Compound & Symmetry & Functional & Result \\
\hline
BaPbPCl & R3m & optB88-vdW & elastic stiffness constant C$_{13}$ 19.85 GPa; elastic stiffness constant C$_{33}$ 33.71 GPa; elastic stiffness constant C$_{44}$ 16.80 GPa; Poisson's ratio (Voigt–Reuss–Hill average) 0.276; speed of sound (longitudinal, polycrystalline) 3.072 km s⁻¹; polycrystalline transverse sound velocity 1.709 km s⁻¹ \\
MoPd$_3$ & R$\bar{3}$m & GGA-PBEsol & elastic stiffness constant C$_{13}$ 128.4 GPa; elastic stiffness constant C$_{33}$ 405.3 GPa; elastic stiffness constant C$_{44}$ 72.49 GPa; Poisson's ratio (Voigt–Reuss–Hill average) 0.365; speed of sound (longitudinal, polycrystalline) 5.145 km s⁻¹; polycrystalline transverse sound velocity 2.372 km s⁻¹ \\
Ga$_2$Al$_2$As$_3$Sb & P3m1 & HISS & elastic stiffness constant C$_{13}$ 31.89 GPa; elastic stiffness constant C$_{33}$ 162.6 GPa; elastic stiffness constant C$_{44}$ 37.38 GPa; Poisson's ratio (Voigt–Reuss–Hill average) 0.244; estimated Vickers hardness (empirical correlation) 6.892 GPa; speed of sound (longitudinal, polycrystalline) 5.366 km s⁻¹ \\
TlPb2F5 & I4/mmm & LDA & elastic stiffness constant C$_{13}$ 15.07 GPa; elastic stiffness constant C$_{33}$ 46.83 GPa; elastic stiffness constant C$_{44}$ 6.22 GPa; Poisson's ratio (Voigt–Reuss–Hill average) 0.351 \\
RuSn$_2$ & P4/mmm & GGA-PBEsol & elastic stiffness constant C$_{13}$ 57.25 GPa; elastic stiffness constant C$_{33}$ 247.6 GPa; elastic stiffness constant C$_{44}$ 34.90 GPa; Poisson's ratio (Voigt–Reuss–Hill average) 0.304; speed of sound (longitudinal, polycrystalline) 4.394 km s⁻¹; polycrystalline transverse sound velocity 2.330 km s⁻¹ \\
Ag2Ni & P-3m1 & GGA-PBEsol & elastic stiffness constant C$_{13}$ 94.37 GPa; elastic stiffness constant C$_{33}$ 232.4 GPa; elastic stiffness constant C$_{44}$ 38.99 GPa; Poisson's ratio (Voigt–Reuss–Hill average) 0.352; speed of sound (longitudinal, polycrystalline) 4.462 km s⁻¹; polycrystalline transverse sound velocity 2.132 km s⁻¹ \\
WMoPt$_2$ & P4/mmm & GGA-PBEsol & elastic stiffness constant C$_{13}$ 216.6 GPa; elastic stiffness constant C$_{33}$ 507.3 GPa; elastic stiffness constant C$_{44}$ 205.4 GPa; Poisson's ratio (Voigt–Reuss–Hill average) 0.280; speed of sound (longitudinal, polycrystalline) 5.347 km s⁻¹; polycrystalline transverse sound velocity 2.956 km s⁻¹ \\
Nb2Ge & I4/mmm & r²SCAN & elastic stiffness constant C$_{13}$ 110.0 GPa; elastic stiffness constant C$_{33}$ 368.6 GPa; elastic stiffness constant C$_{44}$ 77.65 GPa; Poisson's ratio (Voigt–Reuss–Hill average) 0.287; speed of sound (longitudinal, polycrystalline) 5.979 km s⁻¹; polycrystalline transverse sound velocity 3.268 km s⁻¹ \\
ZnZrN$_2$ & I4$_1$/amd & GGA-PBEsol & elastic stiffness constant C$_{13}$ 145.9 GPa; elastic stiffness constant C$_{33}$ 155.9 GPa; elastic stiffness constant C$_{44}$ 100.6 GPa; Poisson's ratio (Voigt–Reuss–Hill average) 0.301; speed of sound (longitudinal, polycrystalline) 6.619 km s⁻¹; polycrystalline transverse sound velocity 3.532 km s⁻¹ \\
Cd$_2$Pb$_3$SnS$_6$ & P3m1 & GGA-PBEsol & elastic stiffness constant C$_{13}$ 52.25 GPa; elastic stiffness constant C$_{33}$ 97.69 GPa; elastic stiffness constant C$_{44}$ 38.65 GPa; Poisson's ratio (Voigt–Reuss–Hill average) 0.310; speed of sound (longitudinal, polycrystalline) 3.932 km s⁻¹; polycrystalline transverse sound velocity 2.064 km s⁻¹ \\
CsCaP & P4/nmm & LDA & elastic stiffness constant C$_{13}$ 18.57 GPa; elastic stiffness constant C$_{33}$ 44.53 GPa; elastic stiffness constant C$_{44}$ 7.89 GPa; Poisson's ratio (Voigt–Reuss–Hill average) 0.291; speed of sound (longitudinal, polycrystalline) 3.594 km s⁻¹; polycrystalline transverse sound velocity 1.952 km s⁻¹ \\
Cd$_2$Zn$_2$SSe$_3$ & P3m1 & GGA-PBEsol & elastic stiffness constant C$_{13}$ 40.82 GPa; elastic stiffness constant C$_{33}$ 110.2 GPa; elastic stiffness constant C$_{44}$ 16.33 GPa; Poisson's ratio (Voigt–Reuss–Hill average) 0.348; speed of sound (longitudinal, polycrystalline) 4.035 km s⁻¹; polycrystalline transverse sound velocity 1.947 km s⁻¹ \\
kotulskite (PdTe) & P63/mmc & optB88-vdW & elastic stiffness constant C$_{13}$ 70.50 GPa; elastic stiffness constant C$_{33}$ 128.9 GPa; elastic stiffness constant C$_{44}$ 20.75 GPa; Poisson's ratio (Voigt–Reuss–Hill average) 0.397; speed of sound (longitudinal, polycrystalline) 3.751 km s⁻¹; polycrystalline transverse sound velocity 1.551 km s⁻¹ \\
Mg$_2$HgZnS$_4$ & R3m & GGA-PBEsol & elastic stiffness constant C$_{13}$ 44.06 GPa; elastic stiffness constant C$_{33}$ 107.5 GPa; elastic stiffness constant C$_{44}$ 16.36 GPa; Poisson's ratio (Voigt–Reuss–Hill average) 0.359; speed of sound (longitudinal, polycrystalline) 4.637 km s⁻¹; polycrystalline transverse sound velocity 2.175 km s⁻¹ \\
Li2NbVS4 & P-6m2 & GGA-PBEsol & elastic stiffness constant C$_{13}$ 39.50 GPa; elastic stiffness constant C$_{33}$ 139.3 GPa; elastic stiffness constant C$_{44}$ 54.98 GPa; Poisson's ratio (Voigt–Reuss–Hill average) 0.208; speed of sound (longitudinal, polycrystalline) 6.532 km s⁻¹; polycrystalline transverse sound velocity 3.967 km s⁻¹ \\
TiS & P63/mmc & GGA-PBEsol & elastic stiffness constant C$_{13}$ 109.2 GPa; elastic stiffness constant C$_{33}$ 329.4 GPa; elastic stiffness constant C$_{44}$ 182.4 GPa; Poisson's ratio (Voigt–Reuss–Hill average) 0.223; speed of sound (longitudinal, polycrystalline) 7.962 km s⁻¹; polycrystalline transverse sound velocity 4.755 km s⁻¹ \\